Formula & System & Functional & Remark & Result \\
\hline
gas-phase reaction WF6 + cyclo[OSiH2OSiH2OSiH2] → W(OSiH2OSiH2OSiH2F)F5 & second reactant: a molecular model of a siloxane ring of three Si; surface modeled: silica & r²SCAN-D4//ωB97X-D3(BJ) & not checked against measurements & enthalpy of reaction at 298 K -66.6 kJ/mol \\
gas-phase reaction SbH2(SiMe3) → SbH + SiHMe3 & - & ωB97M(2)//PBE0-D3(BJ) & not checked against measurements & reaction enthalpy at 298 K 124.1 kJ/mol \\
gas-phase reaction InMe2(NEt2) → InMe2(NHEt) + C2H4 & - & PBE0-D3(BJ) & not checked against measurements & reaction enthalpy at 298 K 86.9 kJ/mol; reaction entropy at 298 K and 1 bar 174 J/(mol K) \\
gas-phase reaction Zn(C2H5)Br → ZnHBr + C2H4 & - & r²SCAN-D4//PBE0-D3(BJ) & not checked against measurements & reaction enthalpy at 298 K 113.0 kJ/mol \\
homogeneous gas reaction in which Ni(CO)3 oxidatively adds SiH2Cl2 to afford Ni(SiH2Cl)Cl(CO)3 & - & r²SCAN-D4//ωB97X-D3(BJ) & the same calculation in ωB97M-V missed its lab check on transition metals' reaction enthalpies; a species has a lower, rearranged form; the path may end in a higher isomer of the product & enthalpy of reaction at 298 K 50.2 kJ/mol \\
gas-phase reaction GaMe2Cl + NH3 → GaMe2(NH2) + HCl & - & PBE0-D3(BJ) & not checked against measurements & reaction enthalpy at 298 K 88.1 kJ/mol; reaction entropy at 298 K and 1 bar -1 J/(mol K) \\
the gas-phase ligand exchange WCl5 + SiH(CH3)3 → WHCl4 + SiCl(CH3)3 & - & CCSD(T)//ωB97X-D3(BJ) & not checked against measurements; strong spin-orbit coupling is left out & enthalpy of reaction at 298 K -29.1 kJ/mol \\
the gas-phase reaction Zr(N(CH3)2)4 → Zr(N(CH3)2)3(CH3N) + CH3 & - & r²SCAN-D4//PBE0-D3(BJ) & not checked against measurements & reaction enthalpy at 298 K 302.6 kJ/mol \\